AuYSrTe3 in Pnma, no. 62
functional: r²SCAN+rVV10
band centre from the valence band top (filled shells, Te 5p): -2.74 eV

PuY3Tl4Se8 in R-3m, no. 166
functional: r²SCAN+rVV10
band centre from the valence band top (filled shells, Pu 5f): -0.58 eV
electrons per atom (filled shells, Se 4p): 4.6
band centre from the valence band top (filled shells, Se 4p): -2.53 eV

CuPbCs2Cl5 in Cmc21, no. 36
functional: r²SCAN+rVV10
band centre from the valence band top (filled shells, Cu 3d): -0.96 eV
electrons per atom (filled shells, Cl 3p): 5.6
band centre from the valence band top (filled shells, Cl 3p): -3.53 eV

ThCaRb2Se4 in P2/m, no. 10
functional: r²SCAN+rVV10
band centre from the valence band top (filled shells, Se 4p): -1.20 eV

CsYBeTe3 in Cmcm
functional: r²SCAN+rVV10
band centre from the valence band top (filled shells, Te 5p): -2.02 eV

Rb2NaInBr6 in I4/m
functional: r²SCAN+rVV10
band centre from the valence band top (filled shells, Br 4p): -1.04 eV

Mg3Cs2SiAs4 in C222, no. 21
functional: r²SCAN+rVV10
band centre from the valence band top (filled shells, As 4p): -1.74 eV

GaInCu2Te4 in I-4, no. 82
functional: r²SCAN+rVV10
band centre from the valence band top (filled shells, Ga 4s): -7.46 eV
electrons per atom (filled shells, Ga 4p): 1.9
electrons per atom (filled shells, Te 5s): 1.7
band centre from the valence band top (filled shells, Te 5s): -11.82 eV
electrons per atom (filled shells, Te 5p): 4.4
band centre from the valence band top (filled shells, Te 5p): -3.34 eV

RbTl(SeH)2 in I4/m
functional: r²SCAN+rVV10
band centre from the valence band top (filled shells, H 1s): -4.49 eV
electrons per atom (filled shells, Se 4p): 4.7
band centre from the valence band top (filled shells, Se 4p): -1.74 eV

In2CuAgTe2Se2 in C2, no. 5
functional: r²SCAN+rVV10
band centre from the valence band top (filled shells, Se 4p): -3.38 eV

ThHTeI in R3m, no. 160
functional: r²SCAN+rVV10
band centre from the valence band top (filled shells, Te 5s): -9.58 eV
electrons per atom (filled shells, Te 5p): 4.3
band centre from the valence band top (filled shells, Te 5p): -1.05 eV
electrons per atom (filled shells, I 5p): 5.1
band centre from the valence band top (filled shells, I 5p): -2.79 eV

zinc indium telluride in P-42m, no. 111
functional: r²SCAN+rVV10
band centre from the valence band top (filled shells, Te 5s): -10.75 eV
electrons per atom (filled shells, Te 5p): 4.5
band centre from the valence band top (filled shells, Te 5p): -2.15 eV

UBa2K3Te6 in C2/m, no. 12
functional: r²SCAN+rVV10
band centre from the valence band top (filled shells, U 5f): -0.55 eV
electrons per atom (filled shells, Te 5s): 1.8
band centre from the valence band top (filled shells, Te 5s): -9.49 eV
electrons per atom (filled shells, Te 5p): 4.9
band centre from the valence band top (filled shells, Te 5p): -1.07 eV

CuBiCaSe3 in P21/m, no. 11
functional: r²SCAN+rVV10
band centre from the valence band top (filled shells, Se 4p): -3.15 eV

SnKCsTeSe2 in P-1, no. 2
functional: r²SCAN+rVV10
band centre from the valence band top (filled shells, Se 4p): -1.12 eV

TlCsTeSe3 in Cmcm, no. 63
functional: r²SCAN+rVV10
band centre from the valence band top (filled shells, Te 5s): -12.47 eV
electrons per atom (filled shells, Te 5p): 3.4
electrons per atom (filled shells, Se 4p): 4.6
band centre from the valence band top (filled shells, Se 4p): -2.19 eV